Simulation summary

Mg₃Lu₆O₂N₂Se₆F₂ (space group P-1); r2SCAN+rVV10; B_0 96 GPa